Calculated properties

tetragonal In5N4As (I-4m2) / PBEsol / heat of formation 0.1 eV atom⁻¹
Cu, -1% uniaxial strain along [110] / r2SCAN+D3(BJ) / density of states within about 0.2 eV of the Fermi energy 0.281 states/eV per atom / average vF 11.47 10⁵ m/s / direction-averaged Drude plasma frequency 9.379 eV / ⟨ρλ⟩ (orientational average) 6.462 10⁻¹⁶ Ω m² / strain-induced change in total energy 0.580 meV atom⁻¹ / uniaxial stress (tension positive) -1.651 GPa; vs measured: unstrained Cu (Fm-3m): plasma energy 9.3 eV (optical constants)